First-principles data

Task: estimate the r2SCAN+rVV10 result for monoclinic (P21/c) Hf0.5Zr0.5O2 with Gd on 12.5% of the cation sites and Ta on 12.5% of the cation sites (stress-free, one quasi-random Hf12Zr12Gd4Ta4O64 cell).
Answer: density 8.317 g/cm³ and effective polar phonon frequency 332 cm-1

Q: What does r2SCAN+rVV10 give for polar orthorhombic (Pca21) HfO2 with Gd on 6.25% of the cation sites and compensating vacancies on 1.56% of the O sites ((111) film at -2% biaxial strain, one quasi-random Hf30Gd2O63 cell)?
A: The density is 10.551 g/cm³ and the effective polar phonon frequency is 315 cm-1.

Q: What does PBEsol on rescaled r2SCAN cells give for amorphous Ru₄₆W₂₈N₂₆ (a-Ru₄₆W₂₈N₂₆) (without spin) (remark: not checked against measurements; a learned potential made the glass)?
A: The density is 13.21 g/cm³.

Task: estimate the PBEsol result for oxygen atoms randomly occupying nitrogen lattice sites in dimolybdenum nitride (Mo₂N) (space group I4₁/amd, #141) (6.2 per 100 lattice sites, or 19% of the N sites) (remark: the perfect host distorts too; even the perfect host changes shape in PBEsol, so it may not keep this structure).
Answer: density 9.63 g/cm³ and volume change from the perfect crystal with as many sites (uncertain by 0.5 points or more) -0.3 %

Task: estimate the r2SCAN+rVV10 result for P21/c Hf₀.₅Zr₀.₅O₂ with 6.25% of the cations replaced by La, charge-balanced by O vacancies at 1.56% site concentration (clamped to the polar phase's (001) plane at 0% biaxial strain, in its own lowest orientation, one quasi-random Hf15Zr15La2O63 cell).
Answer: density 7.922 g/cm³ and effective polar phonon frequency 335 cm-1

Q: What does r2SCAN+rVV10 give for P21/c Hf₀.₅Zr₀.₅O₂ with 6.25% of the cations replaced by Mg, charge-balanced by O vacancies at 3.12% site concentration (clamped to the polar phase's (111) plane at 0% biaxial strain, in its own lowest orientation, one quasi-random Hf15Zr15Mg2O62 cell) (remark: the monoclinic phase is strongly distorted)?
A: The density is 7.607 g/cm³ and the effective polar phonon frequency is 258 cm-1.

Task: estimate the PBEsol result for randomly placed interstitial C atoms in Ru (space group P63/mmc) (12.0 per 100 lattice sites).
Answer: density 12.0 g/cm³ and volume change from the perfect crystal with as many sites (uncertain by 0.5 points or more) 6.9 %

Task: estimate the r2SCAN+rVV10 result for charge-compensated Lu-doped tetragonal HfO₂ (P42/nmc) with Lu on 12.5% of cation sites and vacancies on 3.12% of O sites (stress-free, one quasi-random Hf28Lu4O62 cell) (remark: the tetragonal cell is distorted, and is tetragonal only on average).
Answer: density 10.502 g/cm³ and effective polar phonon frequency 218 cm-1

Task: estimate the rev-vdW-DF2 result for solid Rh2(C5HF6N2)4(MeCN)2 (C5HF6N2 has SMILES FC(F)(F)c1cc(C(F)(F)F)[n-]n1) (molecular crystal, space group P-1, 1 formula unit per primitive cell).
Answer: density 2.107 g/cm³

Q: What does r2SCAN+rVV10 give for monoclinic (P21/c) HfO2 with Be on 3.12% of the cation sites and compensating vacancies on 1.56% of the O sites (clamped to the polar phase's (111) plane at +2% biaxial strain, in its own lowest orientation, one quasi-random Hf31BeO63 cell)?
A: The density is 10.259 g/cm³ and the effective polar phonon frequency is 336 cm-1.

Q: What does r2SCAN+rVV10 give for charge-compensated Be-doped tetragonal ZrO₂ (P42/nmc) with Be on 3.12% of cation sites and vacancies on 1.56% of O sites (clamped to the polar phase's (111) plane at 0% biaxial strain, in its own lowest orientation, one quasi-random Zr31BeO63 cell)?
A: The density is 5.957 g/cm³ and the effective polar phonon frequency is 228 cm-1.

Q: What does r2SCAN+rVV10 give for wurtzite Al0.67Sc0.33N with B on 16.7% of the cation sites ((0001) film at +3% biaxial strain, one quasi-random Al24Sc16B8N48 cell)?
A: The density is 3.300 g/cm³, the effective polar phonon frequency (perpendicular to c) is 562 cm-1 and the effective polar phonon frequency (along c) is 411 cm-1.

Q: What does PBEsol give for ruthenium atoms randomly occupying tantalum lattice sites in tantalum monocarbide (TaC) (space group Fm3̄m, #225) (2.9 per 100 lattice sites, or 6% of the Ta sites)?
A: The density is 14.3 g/cm³ and the volume change from the perfect crystal with as many sites (uncertain by 0.5 points or more) is -0.4 %.

Task: estimate the r2SCAN+rVV10 result for polar orthorhombic (Pca21) HfO2 with Bi on 12.5% of the cation sites and compensating vacancies on 3.12% of the O sites (stress-free, one quasi-random Hf28Bi4O62 cell).
Answer: density 10.301 g/cm³ and effective polar phonon frequency 284 cm-1

Q: What does r2SCAN+rVV10 give for polar orthorhombic (Pca21) Hf0.5Zr0.5O2 with Ti on 12.5% of the cation sites (stress-free, one quasi-random Hf14Zr14Ti4O64 cell)?
A: The density is 7.864 g/cm³ and the effective polar phonon frequency is 287 cm-1.

Q: What does r2SCAN+rVV10 give for Pca2₁ Hf₀.₅Zr₀.₅O₂ with 12.5% Ce on the cation sites ((111) film at 0% biaxial strain, one quasi-random Hf14Zr14Ce4O64 cell)?
A: The density is 8.053 g/cm³ and the effective polar phonon frequency is 291 cm-1.